We ran r2SCAN meta-GGA on Pt2AuGe4 (R-3m) and found that its nearest neighbours (Pt–Ge) is 2.51 Å and its nearest neighbours (Pt–Au) is 2.72 Å.

We ran r2SCAN meta-GGA on La2Pt3As (Fmmm) and found that its nearest neighbours (Pt–As) is 2.48 Å and its nearest neighbours (La–Pt) is 3.23 Å.

We ran r2SCAN meta-GGA on Ti2CuGa2 (P4/mbm) and found that its nearest neighbours (Cu–Ga) is 2.40 Å and its nearest neighbours (Ti–Ga) is 2.62 Å.

When K3LaTe2O9 (P6_3/mmc) is calculated with r2SCAN meta-GGA, the nearest neighbours (Te–O) is 1.87 Å, the nearest neighbours (La–O) is 2.37 Å and the nearest neighbours (K–O) is 2.87 Å.